Simulation summary

crystal  case  theory  remark  Al-Br distance at the transition state (a bond that the reaction forms) [Å]  N-H distance at the transition state (a bond that the reaction forms) [Å]  Br-H distance at the transition state (a bond that the reaction breaks) [Å]  N-Al distance at the transition state (a bond that the reaction breaks, shorter of two) [Å]  N-Al distance at the transition state (a bond that the reaction breaks, longer of two) [Å]
AlN(10-10) surface passivated with one fluorine atom on every top-layer aluminum and one hydrogen atom on every top-layer nitrogen  etch step *Al + *NH2 + HBr(g) → *Al-Br + NH3(g) (HBr turning NH2 into NH3; once the site has reacted with 1 HBr), 0.93 nm² cell  r²SCAN+rVV10  the reference surface relaxed to a lower form; the saddle covers only a later part of the step  2.82  1.06  1.99  1.98  2.69